Compound & Symmetry & Case & Theory & Remark & Result \\
\hline
Ir2TaZr & P4/mmm & (110) face, 10.5 Å thick film & PET-OMAD-S (machine-learned potential) & - & surface energy 2.41 J/m2 \\
Y2ZnIn & P4/mmm & - & GGA-PBEsol & - & lowest optical phonon at the zone centre (negative if imaginary) 103.4 cm⁻¹ \\
Zn2PdTi & F-43m & neutral Ti vacancy defect (Vac_Ti), 32-site supercell, all Δμ = 0 relative to the elemental phases & MS-B86bl & doubtful: it includes the strain energy of another functional's geometry & formation energy 1.02 eV \\
La2Ni2Ga & C2/c & - & HSE & doubtful: it includes the strain energy of another functional's geometry & formation energy -0.49 eV/atom \\
Rh4MnSr2Sb3 & P-4m2 & Sb-site Bi (Bi_Sb) (4-fold site), 16.7% Bi-doped & HISS & not the ground state & density of states within about 0.4 eV of the Fermi level 0.415 states/eV per atom; spin polarisation near the Fermi level -9.40 %; net spin moment of the cell 7.695 μB; largest spin moment on one atom 4.541 μB \\
PtSn4S3Se7 & Cm & - & r2SCAN+rVV10 & - & volume 24.6 Å³/atom \\
GaPdMg & I4mm & (100) face, 4.9 Å thick film & rMS-RPBEl & doubtful: it includes the strain energy of another functional's geometry & surface energy 1.36 J/m2 \\
Ca8PN4 & F-43m & C substituting for N, 25% C & r2SCAN+rVV10 & doubtful: the average over energy may be far from the value at the Fermi level itself, and can even change the other way & density of states within about 0.4 eV of the Fermi level 0.564 states/eV per atom \\